## K<sub>2</sub>NiP<sub>2</sub> (potassium nickel phosphide) (space group No. 63)
r2SCAN results
density: 2.71 g/cm³
energy above competing phases: -35 meV/atom
cohesive energy: 3.21 eV/atom

## SbAsS3 (space group Pnma), (103) surface
r²SCAN+D4 results
surface energy: 0.21 J/m²

## HgCd<sub>2</sub>Se<sub>3</sub> (mercury cadmium selenide) (space group No. 9)
r2SCAN results
bulk modulus: 51 GPa

## Ca<sub>2</sub>TiWO<sub>6</sub> (calcium titanium tungsten oxide) (space group No. 14)
r²SCAN+U results
remark: the crystal is unstable
energy to give off O2: 5.66 eV per molecule

## RbBS<sub>3</sub> (space group No. 14)
r²SCAN+rVV10 results
formation energy: -0.86 eV per atom

## Ba<sub>2</sub>ZnSe<sub>3</sub> (barium zinc selenide) (space group No. 62)
r²SCAN+rVV10 results
volume: 29.6 Å³ per atom

## Mg<sub>2</sub>TeO<sub>5</sub> (space group No. 15)
HSE06 results
computed least direct gap: 4.64 eV
computed band gap with spin-orbit coupling: 4.48 eV

## Pt5B2 (space group C2/c)
r²SCAN+rVV10 results
density: 18.47 g/cm³
energy above competing phases: 60 meV/atom
cohesive energy: 6.36 eV/atom
states at Fermi level: 0.30 per eV per atom

## CuAu-ordered GaAlAs2 (space group P-4m2)
an optimally tuned hybrid with spin-orbit coupling results
computed band gap: 1.92 eV

## CuNiCr<sub>2</sub>O<sub>8</sub> (copper nickel chromium oxide) (space group No. 2), (01-2) face
r²SCAN+U+rVV10 results
remark: about 1.1 eV more on a face of like energy
semilocal ionisation energy: 7.55 eV
semilocal electron affinity: 6.61 eV

## La<sub>2</sub>GaTe (lanthanum gallium telluride) (space group No. 63), (010) face
r²SCAN+rVV10 results
work function: 3.57 eV

## Mg<sub>4</sub>TiN<sub>4</sub> (magnesium titanium nitride) (space group No. 2)
r2SCAN results
magnetic moment: 0.00 μB per atom

## intermetallic ScTi<sub>2</sub>Al<sub>5</sub> (space group No. 139)
revTPSS results
formation energy: -0.44 eV per atom

## alpha-trisilicon tetranitride, Al<sub>Si</sub> center
the study of a defect (r²SCAN, along one configuration coordinate) results
width of the defect's emission band at half its height, at 300 K: 0.64 eV
defect's Huang-Rhys factor: 8.4

## intermetallic PtZn<sub>2</sub>Al (space group No. 216)
r2SCAN results
volume: 14.2 Å³ per atom

## Fe<sub>2</sub>W Laves phase(11-23) surface
r2SCAN results
surface energy: 3.02 J/m²